DFT results

Compound; Case; Theory; Ge-N distance (bond to the leaving group) [Å]; Ge-O distance (new bond) [Å]; Angle between the new bond and the bond to the leaving group [degrees]
second intermediate in the aqueous cleavage of the Ge-N bond of GeF3-NHGe(OH)3 (a cluster model of the oxidised surface of a nitride of Ge) by OH⁻; "3 further explicit waters, etchant at 1 mol/L, associative path; at this point: adduct"; B3LYP-D4/C-PCM; 1.842; 1.801; 121